{"compound": "β-TaLi3O4", "method": "r2SCAN+rVV10", "calculated density [g/cc]": 6.00, "energy above the lowest-energy combination of other phases [meV atom⁻¹]": -29, "energy of cohesion [eV per atom]": 5.82}
{"compound": "AlAuSr", "space_group": "I41md", "method": "r2SCAN", "calculated density [g/cc]": 6.58, "energy above the lowest-energy combination of other phases [meV atom⁻¹]": 38, "energy of cohesion [eV per atom]": 3.58, "electronic DOS g(EF) [per eV per atom]": 0.59}
{"compound": "SrCu2O3", "space_group": "Cmmm", "method": "rev-vdW-DF2", "calculated density [g/cc]": 5.46, "energy above the lowest-energy combination of other phases [meV atom⁻¹]": 22}
{"compound": "Sb2Se2S", "space_group": "P21/m", "method": "r2SCAN", "calculated density [g/cc]": 5.12, "energy above the lowest-energy combination of other phases [meV atom⁻¹]": 28, "energy of cohesion [eV per atom]": 2.88}
{"compound": "SrPb3Bi4", "space_group": "Pm-3m", "method": "r2SCAN", "calculated density [g/cc]": 9.03, "energy of cohesion [eV per atom]": 2.50, "electronic DOS g(EF) [per eV per atom]": 0.928}
{"compound": "InPr3O", "space_group": "Pm-3m", "method": "r2SCAN", "calculated density [g/cc]": 7.28, "energy above the lowest-energy combination of other phases [meV atom⁻¹]": -78, "electronic DOS g(EF) [per eV per atom]": 0.45}
{"compound": "WNb2", "space_group": "I4/mmm", "method": "PBEsol", "calculated density [g/cc]": 12.18, "electronic DOS g(EF) [per eV per atom]": 0.95}
{"compound": "double perovskite CrFeLa2O6", "space_group": "R-3", "method": "r2SCAN+U", "calculated density [g/cc]": 6.68, "energy above the lowest-energy combination of other phases [meV atom⁻¹]": 14}